DFT results

a-Al$_{2}$O$_{3}$/ZnO(11$\bar{2}$0) heterostructure, Al atom (bonded to 4 O at 1.77 to 1.79 Å; 0.8 Å into the amorphous Al2O3 from the interface) in a stack by HSE06 ΔSCF (remark: atoms' shifts narrowly missed their lab check; one small model of the interface; the frozen core made Al's shifts 12% off in test molecules) -> ΔE$_{B}$(Al 2p) referenced to the average line position inside the a-Al$_{2}$O$_{3}$ layer -0.08 eV
beta-Si3N4 in P63/m, C on N's site next to interstitial H, in its lowest form at each charge by DD-r2SCAN (remark: the pair may not be bound; its two charges lie on unlike sites or axes; not checked against measurements) -> transition level (2+/0) above E$_{v}$ 0.50 eV, dε(+2/0)/dP, referenced to the VBM 0 meV/GPa, ∂(E$_{CBM}$ − ε(+2/0))/∂P 14 meV/GPa
pseudomorphic Ti on Mg(0001) by r2SCAN+rVV10 -> in-plane biaxial strain relative to the film's own bulk hcp (0001) (positive = tensile) 8.5 %
Al in Fm-3m, under a constant hydrostatic pressure of 4 GPa, in tension along [111], other stresses relaxed, stress and strain counted from the hydrostatic state by r2SCAN meta-GGA (remark: past the first instability in r2SCAN) -> minimum eigenvalue of the acoustic tensor at 17.5% tensile strain 4.8 GPa, minimum eigenvalue of the acoustic tensor at 20% tensile strain 0.0 GPa
zirconia in P4$_{2}$/nmc, aluminum dopant on a zirconium site (Al$_{\mathrm{Zr}}$), with the pure elements as reservoirs by HSE06 hybrid DFT (remark: a hybrid suits this metal reservoir poorly; not checked against measurements) -> formation energy with the Fermi level at midgap 3.20 eV, most stable charge state with the Fermi level at midgap -1 e, E$_{form}$ at the VBM (q = +1) 2.88 eV, E$_{form}$ at the VBM (q = -1) 6.07 eV
gaseous WO2Br2, name: dibromodioxotungsten by r2SCAN-D4//ωB97X-D3(BJ) (remark: not checked against measurements) -> VIE 10.89 eV, adiabatic ionisation energy 10.97 eV, electron affinity at the fixed neutral geometry 1.55 eV, adiabatic electron affinity 2.11 eV, VDE of the anion 2.68 eV
cyclic C(CH$_{2}$CH$_{3}$)(O)CCCCH adsorbed on the Ru(10$\bar{1}$5) surface by rev-vdW-DF2 -> minimum bond length from adsorbed-species oxygen to surface ruthenium 2.05 Å, minimum bond length from adsorbed-species carbon to surface ruthenium 2.07 Å, maximum C-C bond length within the adsorbate 1.54 Å, C–O bond length in the adsorbate 1.49 Å
an isolated pair of neutral Cr and Te atoms, lowest electronic state found, spin-unrestricted by scalar-relativistic MP2 (remark: unlike r2SCAN's) -> number of excess majority-spin electrons at a distance of 1.1 Å 0.00, number of excess majority-spin electrons at a distance of 1.2 Å 0.00, number of excess majority-spin electrons at a distance of 1.5 Å 2, number of excess majority-spin electrons at a distance of 1.6 Å 2
gaseous RhBr4, name: rhodium tetrabromide by ωB97M-V//ωB97X-D3(BJ) (remark: a ground state's spin is unsure) -> anion relaxation energy (E$_{relaxed}$ − E$_{neutral}$ geometry) -0.46 eV
zinc-blende GeSi in F-43m, La on Ge's site by DD-RSH-CAM (remark: not converged with the cell's size; a charge may not be stable; this method missed its lab check on levels) -> emission FWHM at 300 K for electron capture in charge state 0 0.24 eV
CH$_{3}$N(C)CH$_{2}$CNCH_ads on cobalt (0001) by rev-vdW-DF2 -> net atoms-in-molecules (AIM) charge of the adsorbate -1.04 e, ΔΦ upon adsorption (1 adsorbate per 0.85 nm²) -1.12 eV, highest-frequency harmonic mode of the adsorbate 3033 cm-1
bare (0001) surface of α-Al$_{2}$O$_{3}$, C atom (bonded to 3 F and C) of intact adsorbed CF3COOH, coverage 0.73 per nm² by HSE06 ΔSCF on r2SCAN+rVV10 geometries (remark: not checked against measurements; at best metastable, as a reacted form is lower; a bond of the surface opens; less sure, as electrons probably drifted into a level that the hole pulls down) -> C 1s XPS chemical shift referenced to the C atom bonded to C and 3 F in the free CF$_{3}$COOH molecule -1.47 eV